First-principles data

1. Sn3SiO5 [P21]: DFT-r2SCAN atomic volume 15.9 Å3/atom
2. SnPd₂Tb₂ [P4/mbm]: DFT-r2SCAN atomic volume 21.9 Å3/atom